Simulation summary

* monoclinic Nb$_{10}$ZnAl$_{4}$ [P2/m, monoclinic]: r2SCAN meta-GGA rigidity modulus 86 GPa, Young's modulus 219 GPa
* orthorhombic Ba$_{6}$La$_{3}$Cu$_{6}$Ta$_{3}$O$_{25}$ [Pmm2, orthorhombic]: r2SCAN meta-GGA rigidity modulus 77 GPa, Young's modulus 194 GPa
* δ-FeAl$_{3}$Si$_{2}$ [Pbcn, orthorhombic]: r2SCAN meta-GGA rigidity modulus 89 GPa, Young's modulus 215 GPa
* orthorhombic SrCaNCl [Imma, orthorhombic]: r2SCAN+rVV10 rigidity modulus 43 GPa, Young's modulus 106 GPa
* triclinic TlBi$_{15}$O$_{8}$F$_{32}$ [P1, triclinic]: r2SCAN+rVV10 rigidity modulus 31 GPa, Young's modulus 78 GPa
* normal spinel Mg2TiO4 [Fd-3m]: r2SCAN meta-GGA rigidity modulus 89 GPa, Young's modulus 226 GPa
* tetragonal Na$_{6}$WN$_{4}$ [P4$_{2}$/nmc, tetragonal]: r2SCAN meta-GGA rigidity modulus 42 GPa, Young's modulus 101 GPa
* tetragonal Li$_{6}$Ag$_{4}$Cd$_{2}$In$_{7}$AsSe$_{4}$S$_{16}$ [I-4, tetragonal]: r2SCAN+rVV10 rigidity modulus 14 GPa, Young's modulus 38 GPa